DFT results

Within DFT-r2SCAN, TmRuSn₂ (Cmcm, no. 63) is found to have a volume of 21.2 Å³/atom. Within DFT-r2SCAN, Be₂Sn₂AsP₃ (C2, no. 5) is found to have a volume of 20.4 Å³/atom. Dilute-limit Ru incorporation in RuPd₁₆Si₁₅ (Cm, no. 8) was studied in DFT-r2SCAN (remark: with the Ru on Pd), where its heat of solution of the dopant equals -1.57 eV, its heat of solution of the dopant at saturation equals 0.13 eV, its change of volume by one atom of the dopant equals -2.8 Å³ and its binding energy of the dopant with a vacancy equals -0.43 eV. Within the study of a defect in DD-RSH-CAM (with r2SCAN+rVV10's lattice and size correction), a H interstitial in ErZnAsO (P4/nmm, no. 129) (remark: 4f levels left out) is found to have a defect's acceptor level by DD-RSH-CAM, above the valence-band top of 0.64 eV, a defect's deepest level by DD-RSH-CAM, from the nearer band edge of 0.64 eV, an interstitial hydrogen's donor level below the conduction-band bottom, by DD-RSH-CAM of 1.11 eV and a formation energy of interstitial H⁺ at the valence-band top, from H2 gas, by DD-RSH-CAM of 1.40 eV. Within DFT-r2SCAN, Cu₂ZnSnSe₂S₂ (C2, no. 5) is found to have a bulk modulus of 70 GPa. Within DFT-r2SCAN, a (101̄1)-oriented surface of Zn₂In₂O₅ (R3m, no. 160) is found to have a surface energy of 1.11 J/m2. enargite-type Cu₃PSe₄ was studied in r2SCAN+rVV10, where its energy of formation equals -0.20 eV/atom. Within DFT-r2SCAN, Ni2In-type MnPtGa is found to have a density of 11.73 g/cm³, an energy above competing phases of -39 meV/atom, a cohesive energy of 4.56 eV/atom and a states at Fermi level of 0.30 per eV per atom. A neutral In vacancy in Mn2Pd4InSb (R-3m) was studied in DFT-r2SCAN, where its change of the net moment by a vacancy equals 0.32 μB. CaVSi2O6 (C2/c) was studied in r2SCANh, where its net moment equals 0.00 μB/atom. Within the study of doping limits (r2SCAN, against HSE06's band edges), Nd₂O₂S (P3̄m1, no. 164) is found to have a n-type doping limit below the conduction-band bottom of -0.59 eV, a p-type doping limit above the valence-band top of 0.44 eV and a lower doping limit of -0.59 eV. Within r2SCAN+rVV10, a (102)-oriented surface of ordered Hg₀.₇₅Cd₀.₂₅S (I4̄2m, no. 121) is found to have a surface energy of 0.42 J/m2. double perovskite Sr₂CaTeO₆ was studied in r2SCAN+rVV10, where its shear modulus equals 66 GPa and its Young's modulus equals 168 GPa. Ni₂Zn₃Ge (Fd3̄m, no. 227) was studied in r2SCAN+rVV10, where its volume equals 12.8 Å³/atom. Within DFT-r2SCAN, a (201)-oriented surface of Zn₁₇W₁₈TcN₃₆ (Cm, no. 8) (remark: perhaps lowered by a distortion) is found to have a surface energy of 1.96 J/m2. LaBiOS2 (P4/nmm) was studied in vdW-DF3-opt2, where its volume equals 22.7 Å³/atom. Within the study of a defect (r2SCAN, against HSE06's band edges), a substitutional Mn impurity at the Al site in Al₄TiO₈ (C2/m, no. 12) is found to have a defect's formation energy in mid-gap, under the growth that favours it of -0.44 eV. Within DFT-r2SCAN, a (101̄0)-oriented surface of zeta-Cu₁₀Sn₃ (P6₃/m, no. 176) is found to have an adsorption energy of F by r2SCAN of -0.416 eV. Within the study of a defect (r2SCAN, against HSE06's band edges), a H interstitial in ordered Sc₀.₂₅Ga₀.₇₅N (Cm, no. 8) is found to have a defect's formation energy in mid-gap, under the growth that favours it of 0.83 eV. PrBi₇In₈O₂₄ (P1, no. 1) was studied in r2SCANh (remark: 4f levels left out), where its calculated band gap equals 4.11 eV. Within DFT-r2SCAN, ordered Ta₀.₅Nb₀.₅Tc (Fm3̄m, no. 225) is found to have a bulk modulus of 263 GPa. YZr₂N₃ (I4/mmm, no. 139) (rich: N) was studied in DFT-PBEsol, where its surface energy of the lowest termination of the easiest face at the N-rich limit equals 1.17 J/m² and its work function of the lowest termination of the easiest face at the N-rich limit equals 1.55 eV. Within DFT-r2SCAN, a (021)-oriented surface of orthorhombic perovskite CaVO₃ (remark: perhaps lowered by a distortion) is found to have a surface energy of 1.08 J/m2. Within GW (G0W0@r2SCAN), KAlTe₂ (I4/mcm, no. 140) (start: r²SCAN) is found to have a calculated band gap of 3.04 eV. CaNi5Zn7 (Imm2) was studied in DFT-r2SCAN, where its shear modulus equals 53 GPa and its Young's modulus equals 138 GPa. A (100)-oriented surface of Ba₂TmNbO₆ (Fm3̄m, no. 225) was studied in band alignment in G0W0 (on r2SCAN's bands) (remark: 4f levels left out), where its ionisation energy by G0W0 at the most stable face equals 6.05 eV and its electron affinity by G0W0 at the most stable face equals 1.07 eV. Within DFT-r2SCAN, a He interstitial in monoclinic tridymite (SiO₂) (Cc, no. 9) is found to have a binding energy of one added He atom of -0.04 eV, a volume that one added He atom takes up of 3.7 Å³ and a change of the cell's net moment with one He atom added of 0.00 μB. Within DFT-r2SCAN, the (001) surface of CuGa3As2Se2 (P-4m2) is found to have a surface energy of 0.34 J/m2. Hf₂ZrN₄ (Pnma, no. 62) was studied in G0W0 with spin-orbit coupling, where its calculated band gap equals 0.57 eV. Within DFT-r2SCAN, double perovskite La₂MgIrO₆ is found to have a volume of 12.4 Å³/atom. Within DFT-r2SCAN, Zr₆PtSb₂ (P6̄2m, no. 189) is found to have a bulk modulus of 125 GPa. Within DFT-r2SCAN, Mg₂V₂O₇ (C2/c, no. 15) is found to have a net moment of 0.00 μB/atom.